First-principles data

ZnBeSe2 [Pna21, No. 33], free carriers (electrons) by HSE06+SOC -> S at carrier concentration 1e+18 cm⁻³ and T = 300 K -293 μV/K, S at carrier concentration 1e+19 cm⁻³ and T = 300 K -129 μV/K, S at carrier concentration 1e+20 cm⁻³ and T = 300 K -114 μV/K, S at carrier concentration 1e+21 cm⁻³ and T = 300 K -51 μV/K
TbCo2B2 [I4/mmm, No. 139] by r2SCAN -> vibrational free energy at 50 K 64 meV atom⁻¹, vibrational free energy at 100 K 62 meV atom⁻¹, vibrational free energy at 200 K 52 meV atom⁻¹, vibrational free energy at 298 K 35 meV atom⁻¹, vibrational free energy at 600 K -54 meV atom⁻¹, vibrational free energy at 1000 K -229 meV atom⁻¹
RbLiZn2O3 [P42/mnm, No. 136] by r2SCAN -> rms displacement of Rb along c at 298 K 0.117 Å, root mean square atomic displacement (Rb, ⊥ c, 298 K) 0.111 Å, rms displacement of Li along c at 298 K 0.094 Å, root mean square atomic displacement (Li, ⊥ c, 298 K) 0.104 Å, rms displacement of Zn along c at 298 K 0.081 Å, root mean square atomic displacement (Zn, ⊥ c, 298 K) 0.087 Å
xenotime ErPO4, temp. 300 K by r2SCAN -> frequency at 50% cumulative lattice thermal conductivity 71 1/cm, frequency at 90% cumulative lattice thermal conductivity 159 1/cm
VOCl [Pmmn, No. 59] by r2SCAN+U+rVV10 -> rms atomic displacement of vanadium per Cartesian direction at 0 K 0.040 Å, rms atomic displacement of oxygen per Cartesian direction at 0 K 0.053 Å, rms atomic displacement of chlorine per Cartesian direction at 0 K 0.058 Å
AlF3 [Cmcm], at 300 K by r2SCAN -> lattice contribution to the thermal conductivity 11 W/m-K, lattice thermal conductivity without isotope scattering 11 W/m-K, lattice thermal conductivity κL for 100 nm grains 8.8 W/m-K, lattice thermal diffusivity 4.4 mm²/s, ρc_v 2.51 MJ/(m³ K), heat-capacity-weighted anharmonic linewidth (% of frequency) 1.2 [measured: AlF3 (phase not stated): thermal conductivity 0.31 W/(m K) (cross-plane, 0.194-0.544 um film on sapphire)]
ZnAl2Te2Se2 [P1] by r2SCAN (remark: signs depend on the cell's orientation) -> second-order non-linear optical coefficient d14 25.9 pm/V, second-order non-linear optical coefficient d22 4.97 pm/V, second-order non-linear optical coefficient d23 4.79 pm/V, second-order non-linear optical coefficient d32 -4.28 pm/V, second-order non-linear optical coefficient d11 3.35 pm/V, second-order non-linear optical coefficient d31 3.02 pm/V
Al2SnS4 [Cccm], electrons by r2SCAN+SOC -> S at carrier concentration 1e+18 cm⁻³ and T = 300 K -502 μV/K, S at carrier concentration 1e+19 cm⁻³ and T = 300 K -305 μV/K, S at carrier concentration 1e+20 cm⁻³ and T = 300 K -125 μV/K, S at carrier concentration 1e+21 cm⁻³ and T = 300 K -57 μV/K